Calculated properties

## orthorhombic MgZnHg2SeTe3 (#25)
HSE results
calculated band-gap energy: 0.95 eV

## tetragonal Cu8Ge (#139)
HSE results
near-Fermi-level density of states (DOS, window half-width ≈ 0.4 eV): 0.217 states/eV per atom

## tetragonal CoAlGe (#129), biaxial ε∥ = +1%, (110) plane
HSE results
cell volume per atom: 14.4 Å3/atom

## orthorhombic Sr2IrCuN2 (#47)
r²SCAN results
crystal density: 7.070 g/cm³
average nearest-neighbor distance ⟨dNN⟩: 2.134 Å
unit-cell edge length a: 3.740 Å
b-axis length: 3.764 Å
c: 7.658 Å
average distance from the Sr site to its 4 nearest neighbors: 2.681 Å